Relaxed structures from a DFT study of interstitial Fe at the 30° Shockley partial in Ge (Fd-3m)

They can include metastable forms and reference structures, such as a clean host or a free molecule. Learned potentials proposed many of the starting structures, and made any amorphous part.

The defect in the dipole's cell (FeGe576, net moment 4 μB), relaxed in r2SCAN:
577
Lattice="21.4749 -19.7064 0.976 20.3655 19.7064 -0.8394 0 0 16.0607" pbc="T T T"
Ge 12.52 9.415 -0.326
Ge 28.771 10.256 -0.282
Ge 17.225 6.144 -0.16
Ge 26.491 6.969 -0.193
Ge 26.471 9.418 -0.199
Ge 14.857 10.232 -0.205
Ge 14.889 12.702 -0.178
Ge 21.938 2.863 -0.057
Ge 17.277 3.686 -0.094
Ge 24.24 3.688 -0.088
Ge 24.187 6.142 -0.141
Ge 19.546 6.959 -0.133
Ge 19.527 9.417 -0.144
Ge 21.846 10.235 -0.143
Ge 21.855 12.694 -0.11
Ge 17.227 13.517 -0.114
Ge 24.169 13.515 -0.141
Ge 24.207 15.972 -0.071
Ge 17.293 15.978 -0.027
Ge 19.63 16.809 -0.01
Ge 15.197 0.404 0.072
Ge 22.039 0.408 0.056
Ge 26.899 -2.861 0.239
Ge 12.933 -0.43 0.155
Ge 12.968 -2.901 0.286
Ge 29.334 -6.953 0.427
Ge 10.747 -6.301 0.459
Ge 10.74 -3.895 0.459
Ge 8.411 -7.021 0.584
Ge 31.68 -6.129 0.559
Ge 31.748 -3.645 0.587
Ge 6.143 -2.895 0.704
Ge 34.095 -2.837 0.926
Ge 6.202 -0.411 0.879
Ge 3.946 0.427 0.978
Ge 41.296 -0.425 1.114
Ge 39.011 0.418 1.176
Ge 4.231 2.885 1.201
Ge 6.6 3.685 1.28
Ge 34.276 -0.382 1.356
Ge 6.647 6.151 1.368
Ge 34.565 3.771 1.496
Ge 34.585 6.209 1.539
Ge 8.996 6.936 1.582
Ge 32.261 2.999 1.712
Ge 29.957 7.012 1.667
Ge 29.943 9.451 1.693
Ge 11.354 10.253 1.658
Ge 9.599 -0.653 1.794
Ge 11.435 2.808 1.754
Ge 13.754 3.668 1.837
Ge 27.709 3.702 1.849
Ge 13.713 6.132 1.753
Ge 27.666 6.157 1.797
Ge 16.041 6.957 1.833
Ge 16.033 9.42 1.816
Ge 25.313 10.232 1.818
Ge 25.314 12.681 1.846
Ge 18.455 2.863 1.937
Ge 25.416 2.868 1.915
Ge 20.766 3.683 1.939
Ge 20.712 6.139 1.883
Ge 23.024 6.958 1.868
Ge 23.003 9.412 1.859
Ge 18.361 10.237 1.862
Ge 18.38 12.698 1.896
Ge 20.705 13.519 1.909
Ge 23.247 -0.418 2.049
Ge 30.097 -0.395 1.997
Ge 25.545 0.411 1.999
Ge 20.759 15.977 1.989
Ge 23.08 16.808 1.963
Ge 16.283 -0.421 2.132
Ge 11.748 0.382 2.136
Ge 18.582 0.409 2.086
Ge 18.765 -16.816 2.194
Ge 21.088 -15.986 2.172
Ge 21.138 -13.528 2.246
Ge 21.068 -3.691 2.2
Ge 16.415 -2.876 2.223
Ge 23.381 -2.872 2.202
Ge 16.526 -12.686 2.306
Ge 23.465 -12.71 2.262
Ge 16.525 -10.237 2.331
Ge 23.481 -10.248 2.293
Ge 18.837 -9.42 2.29
Ge 25.81 -9.436 2.342
Ge 18.813 -6.966 2.276
Ge 25.8 -6.971 2.319
Ge 14.172 -6.165 2.346
Ge 21.126 -6.147 2.264
Ge 14.124 -3.712 2.291
Ge 28.087 -3.684 2.3
Ge 32.245 0.641 2.348
Ge 28.129 -6.149 2.402
Ge 9.582 -3.01 2.434
Ge 30.403 -2.816 2.435
Ge 30.496 -10.284 2.513
Ge 11.896 -9.459 2.455
Ge 11.881 -7.021 2.479
Ge 32.859 -6.972 2.6
Ge 7.256 -6.216 2.612
Ge 7.278 -3.778 2.657
Ge 35.204 -6.171 2.799
Ge 7.576 0.374 2.802
Ge 35.273 -3.706 2.909
Ge 37.632 -2.896 2.972
Ge 2.831 -0.426 2.98
Ge 0.547 0.417 3.042
Ge 37.9 -0.436 3.18
Ge 35.644 0.404 3.278
Ge 7.8 2.822 3.268
Ge 35.7 2.888 3.45
Ge 10.177 6.076 3.626
Ge 33.429 7.014 3.565
Ge 10.171 3.58 3.688
Ge 31.098 3.887 3.684
Ge 31.093 6.293 3.686
Ge 12.513 6.93 3.736
Ge 12.521 9.413 3.694
Ge 28.789 10.238 3.732
Ge 26.503 6.973 3.812
Ge 26.478 9.423 3.811
Ge 14.857 10.236 3.813
Ge 14.881 12.707 3.846
Ge 14.949 2.852 3.887
Ge 28.868 2.894 3.853
Ge 17.27 3.678 3.924
Ge 24.248 3.688 3.919
Ge 17.218 6.138 3.857
Ge 24.198 6.143 3.87
Ge 19.54 6.957 3.883
Ge 19.527 9.416 3.87
Ge 21.846 10.237 3.871
Ge 21.862 12.695 3.903
Ge 17.22 13.517 3.91
Ge 24.18 13.517 3.872
Ge 24.229 15.975 3.939
Ge 28.901 0.423 3.97
Ge 21.947 2.864 3.953
Ge 17.282 15.978 4.003
Ge 19.616 16.808 4.015
Ge 19.788 -0.414 4.081
Ge 26.637 -0.415 4.054
Ge 15.071 0.4 4.121
Ge 22.085 0.41 4.052
Ge 22.219 -16.818 4.171
Ge 17.637 -15.979 4.226
Ge 24.559 -15.989 4.194
Ge 17.59 -3.697 4.227
Ge 24.555 -3.697 4.234
Ge 19.891 -2.87 4.194
Ge 12.765 -0.457 4.234
Ge 17.671 -13.522 4.293
Ge 24.619 -13.528 4.273
Ge 19.987 -12.702 4.264
Ge 26.959 -12.718 4.341
Ge 19.993 -10.244 4.294
Ge 15.367 -9.421 4.348
Ge 22.312 -9.428 4.296
Ge 15.344 -6.972 4.34
Ge 22.291 -6.97 4.281
Ge 24.613 -6.156 4.308
Ge 17.65 -6.15 4.285
Ge 12.969 -2.904 4.309
Ge 26.868 -2.863 4.261
Ge 13.068 -10.262 4.43
Ge 26.986 -10.248 4.364
Ge 29.338 -6.953 4.437
Ge 29.326 -9.437 4.489
Ge 10.7 -6.172 4.484
Ge 10.682 -3.71 4.492
Ge 31.695 -3.604 4.501
Ge 8.407 -7.021 4.601
Ge 31.676 -6.099 4.554
Ge 6.187 -2.925 4.71
Ge 6.4 -0.459 4.825
Ge 34.086 -2.857 4.899
Ge 4.098 0.407 4.943
Ge 32.313 0.637 4.913
Ge 41.231 -0.426 5.176
Ge 4.254 2.876 5.205
Ge 34.451 -0.421 5.257
Ge 38.946 0.416 5.251
Ge 6.615 3.676 5.275
Ge 6.657 6.147 5.372
Ge 34.586 3.779 5.477
Ge 34.592 6.215 5.547
Ge 32.291 2.989 5.59
Ge 9.003 6.934 5.591
Ge 29.953 7.02 5.733
Ge 29.943 9.456 5.735
Ge 11.347 10.268 5.668
Ge 11.404 2.79 5.784
Ge 13.703 6.118 5.774
Ge 27.658 6.169 5.816
Ge 16.034 6.948 5.849
Ge 16.031 9.413 5.83
Ge 25.313 10.226 5.833
Ge 30.261 -0.367 5.892
Ge 18.462 2.863 5.948
Ge 25.408 2.875 5.935
Ge 13.737 3.648 5.857
Ge 20.771 3.684 5.95
Ge 27.696 3.718 5.85
Ge 20.715 6.139 5.894
Ge 23.026 6.959 5.877
Ge 23.002 9.411 5.872
Ge 18.361 10.231 5.876
Ge 18.385 12.692 5.908
Ge 25.31 12.675 5.867
Ge 20.71 13.516 5.921
Ge 25.5 0.42 6.049
Ge 20.77 15.975 5.997
Ge 23.093 16.809 5.97
Ge 16.321 -0.423 6.097
Ge 23.213 -0.417 6.093
Ge 18.609 0.409 6.066
Ge 18.754 -16.817 6.218
Ge 21.079 -15.985 6.195
Ge 21.053 -3.693 6.215
Ge 16.424 -2.878 6.228
Ge 23.358 -2.871 6.213
Ge 21.133 -13.526 6.265
Ge 16.531 -12.682 6.314
Ge 23.459 -12.704 6.281
Ge 16.526 -10.234 6.345
Ge 23.48 -10.243 6.308
Ge 18.836 -9.419 6.307
Ge 18.809 -6.966 6.296
Ge 25.805 -6.964 6.33
Ge 21.12 -6.149 6.281
Ge 14.134 -3.715 6.312
Ge 28.1 -3.665 6.3
Ge 11.574 0.356 6.259
Ge 11.897 -9.462 6.442
Ge 25.811 -9.43 6.358
Ge 11.886 -7.026 6.442
Ge 14.178 -6.168 6.354
Ge 28.137 -6.136 6.409
Ge 30.428 -2.795 6.415
Ge 30.496 -10.286 6.525
Ge 32.84 -6.951 6.608
Ge 7.249 -6.223 6.633
Ge 9.549 -2.999 6.583
Ge 7.255 -3.787 6.706
Ge 35.186 -6.161 6.822
Ge 35.228 -3.691 6.928
Ge 2.9 -0.423 6.937
Ge 7.39 0.412 6.927
Ge 37.59 -2.887 6.991
Ge 0.615 0.417 7.012
Ge 37.746 -0.417 7.243
Ge 9.528 -0.647 7.259
Ge 7.764 2.845 7.303
Ge 35.445 0.451 7.356
Ge 35.656 2.917 7.472
Ge 10.168 6.081 7.645
Ge 33.433 7.015 7.578
Ge 10.153 3.587 7.71
Ge 31.156 3.705 7.679
Ge 31.141 6.168 7.691
Ge 12.506 6.935 7.748
Ge 12.517 9.419 7.702
Ge 28.772 10.256 7.748
Ge 26.492 6.968 7.832
Ge 26.473 9.416 7.829
Ge 14.856 10.233 7.824
Ge 29.047 0.473 7.887
Ge 14.965 2.851 7.898
Ge 28.862 2.915 7.851
Ge 17.279 3.685 7.936
Ge 24.239 3.695 7.934
Ge 17.226 6.143 7.871
Ge 24.186 6.147 7.887
Ge 19.547 6.959 7.897
Ge 19.528 9.417 7.887
Ge 21.848 10.235 7.887
Ge 14.885 12.704 7.852
Ge 21.856 12.693 7.921
Ge 17.224 13.517 7.916
Ge 24.171 13.514 7.89
Ge 26.751 -0.401 8.018
Ge 21.939 2.864 7.97
Ge 17.286 15.978 8
Ge 24.209 15.971 7.96
Ge 19.625 16.808 8.018
Ge 19.738 -0.417 8.109
Ge 15.198 0.403 8.103
Ge 22.033 0.409 8.078
Ge 22.234 -16.818 8.179
Ge 17.615 -15.982 8.246
Ge 24.572 -15.991 8.198
Ge 17.581 -3.694 8.246
Ge 24.545 -3.692 8.235
Ge 19.882 -2.871 8.212
Ge 26.854 -2.852 8.238
Ge 12.934 -0.431 8.185
Ge 17.66 -13.524 8.31
Ge 24.625 -13.53 8.281
Ge 19.979 -12.705 8.282
Ge 19.992 -10.246 8.309
Ge 22.312 -9.428 8.312
Ge 22.294 -6.969 8.294
Ge 24.617 -6.152 8.319
Ge 17.639 -6.15 8.303
Ge 12.97 -2.901 8.317
Ge 26.965 -12.727 8.35
Ge 26.986 -10.255 8.376
Ge 13.051 -10.244 8.446
Ge 15.361 -9.428 8.365
Ge 15.333 -6.978 8.359
Ge 29.33 -6.957 8.448
Ge 29.324 -9.441 8.502
Ge 10.748 -6.301 8.49
Ge 10.741 -3.895 8.49
Ge 31.68 -3.597 8.514
Ge 8.411 -7.021 8.614
Ge 31.664 -6.099 8.58
Ge 6.144 -2.895 8.735
Ge 34.052 -2.834 8.944
Ge 6.203 -0.41 8.91
Ge 3.947 0.428 9.009
Ge 41.294 -0.426 9.145
Ge 39.01 0.417 9.207
Ge 4.232 2.886 9.232
Ge 6.601 3.685 9.31
Ge 34.273 -0.383 9.379
Ge 6.647 6.152 9.399
Ge 34.564 3.771 9.524
Ge 34.584 6.21 9.567
Ge 8.997 6.935 9.611
Ge 32.258 3.001 9.737
Ge 29.959 7.015 9.696
Ge 29.944 9.453 9.723
Ge 11.35 10.263 9.683
Ge 9.599 -0.654 9.825
Ge 11.435 2.808 9.785
Ge 13.713 6.133 9.782
Ge 27.666 6.165 9.828
Ge 16.032 9.421 9.845
Ge 25.315 10.23 9.848
Ge 25.412 2.881 9.941
Ge 13.755 3.668 9.865
Ge 27.706 3.71 9.875
Ge 20.713 6.138 9.913
Ge 16.041 6.957 9.862
Ge 23.025 6.957 9.899
Ge 23.004 9.411 9.89
Ge 18.361 10.237 9.891
Ge 18.379 12.698 9.925
Ge 25.315 12.679 9.876
Ge 20.704 13.518 9.939
Ge 30.079 -0.359 9.968
Ge 25.532 0.428 9.992
Ge 18.457 2.862 9.967
Ge 20.768 3.683 9.968
Ge 20.757 15.977 10.017
Ge 23.078 16.807 9.992
Ge 23.238 -0.412 10.075
Ge 18.583 0.408 10.117
Ge 18.764 -16.817 10.223
Ge 21.086 -15.987 10.202
Ge 21.057 -3.692 10.23
Ge 23.366 -2.866 10.222
Ge 16.284 -0.421 10.164
Ge 11.749 0.382 10.166
Ge 21.136 -13.529 10.276
Ge 16.526 -12.686 10.336
Ge 23.462 -12.712 10.293
Ge 23.476 -10.252 10.322
Ge 18.836 -9.42 10.32
Ge 18.811 -6.966 10.307
Ge 25.792 -6.978 10.344
Ge 21.124 -6.148 10.293
Ge 14.127 -3.711 10.322
Ge 28.032 -3.71 10.267
Ge 16.419 -2.876 10.253
Ge 16.525 -10.237 10.361
Ge 25.805 -9.441 10.372
Ge 14.173 -6.165 10.376
Ge 28.125 -6.172 10.43
Ge 30.36 -2.806 10.418
Ge 32.241 0.64 10.365
Ge 30.496 -10.285 10.54
Ge 11.897 -9.458 10.485
Ge 11.882 -7.02 10.51
Ge 9.583 -3.01 10.464
Ge 32.849 -6.957 10.619
Ge 7.257 -6.217 10.642
Ge 7.279 -3.779 10.688
Ge 35.197 -6.166 10.827
Ge 7.577 0.374 10.833
Ge 35.252 -3.699 10.928
Ge 37.617 -2.896 10.996
Ge 2.831 -0.427 11.01
Ge 0.547 0.416 11.072
Ge 37.895 -0.437 11.209
Ge 35.639 0.406 11.305
Ge 7.8 2.823 11.3
Ge 35.699 2.889 11.478
Ge 33.434 7.018 11.596
Ge 10.171 3.581 11.719
Ge 31.119 3.898 11.717
Ge 10.176 6.077 11.656
Ge 31.097 6.304 11.717
Ge 12.519 9.417 11.719
Ge 12.512 6.934 11.763
Ge 26.504 6.972 11.847
Ge 26.478 9.422 11.844
Ge 14.855 10.238 11.842
Ge 28.789 10.238 11.763
Ge 28.877 0.482 11.946
Ge 14.949 2.853 11.917
Ge 28.874 2.953 11.901
Ge 17.218 6.138 11.887
Ge 24.199 6.143 11.903
Ge 19.54 6.957 11.913
Ge 19.526 9.416 11.9
Ge 21.846 10.236 11.902
Ge 14.879 12.71 11.873
Ge 21.862 12.695 11.933
Ge 17.219 13.518 11.938
Ge 24.18 13.516 11.902
Ge 21.947 2.865 11.985
Ge 17.271 3.678 11.954
Ge 24.249 3.687 11.953
Ge 17.277 15.98 12.028
Ge 24.228 15.974 11.968
Ge 19.612 16.808 12.042
Ge 19.79 -0.414 12.113
Ge 26.6 -0.384 12.061
Ge 22.087 0.411 12.086
Ge 22.218 -16.819 12.201
Ge 24.557 -15.99 12.224
Ge 19.892 -2.869 12.229
Ge 26.795 -2.875 12.243
Ge 15.072 0.4 12.152
Ge 17.636 -15.979 12.255
Ge 17.67 -13.523 12.323
Ge 24.617 -13.529 12.304
Ge 19.986 -12.703 12.295
Ge 19.991 -10.246 12.325
Ge 22.311 -9.432 12.328
Ge 22.287 -6.974 12.312
Ge 24.614 -6.173 12.342
Ge 17.651 -6.149 12.316
Ge 17.591 -3.696 12.26
Ge 24.49 -3.717 12.278
Ge 12.971 -2.903 12.34
Ge 12.765 -0.457 12.264
Ge 26.957 -12.72 12.372
Ge 26.984 -10.25 12.394
Ge 15.369 -9.42 12.379
Ge 15.346 -6.971 12.371
Fe 29.093 -2.002 12.448
Ge 13.07 -10.259 12.461
Ge 29.325 -9.445 12.518
Ge 29.342 -6.963 12.463
Ge 10.7 -6.173 12.515
Ge 10.683 -3.71 12.523
Ge 31.711 -3.617 12.542
Ge 8.408 -7.021 12.632
Ge 31.675 -6.11 12.589
Ge 6.186 -2.925 12.74
Ge 34.097 -2.85 12.939
Ge 6.399 -0.459 12.855
Ge 32.307 0.635 12.924
Ge 4.098 0.407 12.973
Ge 41.228 -0.426 13.206
Ge 4.253 2.875 13.235
Ge 34.451 -0.415 13.288
Ge 38.943 0.416 13.279
Ge 6.614 3.676 13.305
Ge 6.657 6.146 13.403
Ge 34.587 3.774 13.508
Ge 32.292 2.984 13.626
Ge 34.591 6.212 13.578
Ge 9.002 6.934 13.623
Ge 11.35 10.262 13.7
Ge 11.402 2.791 13.816
Ge 13.702 6.121 13.803
Ge 29.954 7.02 13.766
Ge 29.943 9.456 13.767
Ge 13.736 3.65 13.887
Ge 27.693 3.718 13.909
Ge 20.714 6.139 13.925
Ge 27.659 6.17 13.854
Ge 16.033 6.949 13.879
Ge 23.026 6.957 13.91
Ge 16.03 9.414 13.859
Ge 23.002 9.41 13.903
Ge 18.36 10.231 13.906
Ge 25.312 10.227 13.864
Ge 18.384 12.693 13.937
Ge 25.309 12.675 13.897
Ge 30.31 -0.406 13.977
Ge 18.461 2.864 13.979
Ge 25.406 2.87 13.971
Ge 20.771 3.683 13.982
Ge 20.709 13.517 13.95
Ge 20.767 15.976 14.025
Ge 23.09 16.809 13.998
Ge 16.322 -0.422 14.128
Ge 23.218 -0.412 14.129
Ge 18.611 0.41 14.099
Ge 25.511 0.413 14.101
Ge 18.754 -16.816 14.248
Ge 21.079 -15.984 14.225
Ge 21.133 -13.525 14.296
Ge 16.531 -12.685 14.345
Ge 23.46 -12.703 14.312
Ge 23.483 -10.241 14.339
Ge 18.837 -9.42 14.338
Ge 18.809 -6.966 14.328
Ge 21.122 -6.15 14.314
Ge 14.133 -3.714 14.343
Ge 21.051 -3.694 14.254
Ge 16.424 -2.877 14.26
Ge 23.356 -2.865 14.275
Ge 11.573 0.357 14.289
Ge 16.526 -10.235 14.376
Ge 25.816 -9.427 14.39
Ge 25.816 -6.958 14.368
Ge 14.179 -6.168 14.384
Ge 28.156 -6.138 14.433
Ge 28.176 -3.661 14.364
Ge 11.897 -9.462 14.473
Ge 11.887 -7.026 14.473
Ge 30.497 -10.286 14.557
Ge 32.848 -6.96 14.639
Ge 9.548 -2.999 14.613
Ge 30.548 -2.864 14.561
Ge 7.248 -6.223 14.664
Ge 7.254 -3.787 14.736
Ge 35.191 -6.161 14.853
Ge 35.245 -3.691 14.961
Ge 37.6 -2.886 15.024
Ge 2.899 -0.424 14.967
Ge 0.614 0.417 15.041
Ge 7.389 0.412 14.958
Ge 9.527 -0.647 15.289
Ge 37.745 -0.415 15.273
Ge 7.763 2.845 15.332
Ge 35.443 0.454 15.391
Ge 35.658 2.918 15.506
Ge 33.434 7.013 15.609
Ge 10.152 3.588 15.742
Ge 31.158 3.7 15.716
Ge 10.167 6.081 15.676
Ge 31.141 6.164 15.723
Ge 12.506 6.933 15.781
Ge 14.964 2.852 15.929
Ge 28.872 2.892 15.895
Ge 29.064 0.441 15.962
Ge 19.741 -0.417 16.141
Ge 26.76 -0.413 16.072
Ge 22.234 -16.818 16.209
Ge 24.572 -15.991 16.228
Ge 19.88 -2.871 16.25
Ge 17.617 -15.982 16.277
Ge 17.662 -13.523 16.341
Ge 24.625 -13.53 16.311
Ge 19.98 -12.704 16.312
Ge 19.994 -10.245 16.34
Ge 22.315 -9.427 16.344
Ge 22.299 -6.967 16.326
Ge 17.638 -6.15 16.334
Ge 17.58 -3.694 16.279
Ge 24.574 -3.692 16.278
Ge 26.966 -12.727 16.381
Ge 26.989 -10.255 16.408
Ge 15.361 -9.429 16.395
Ge 15.333 -6.978 16.389
Ge 24.623 -6.151 16.354
Ge 13.051 -10.246 16.477
Ge 29.326 -9.439 16.534
